First-principles data

1. orthorhombic YF₃, Sbᵢ migration, 1- charge state: r2SCAN (remark: The r2SCAN search in 64 sites also met a path whose top is at only about 0.5 eV; The lowest form's or the saddle's largest moves, in the smaller cell and then in HSE06, add up to over 0.8 Å, so HSE06's value is less sure) energy barrier for migration within the (0 1 0) plane 0.82 eV, upper bound on the 3D migration barrier 1.15 eV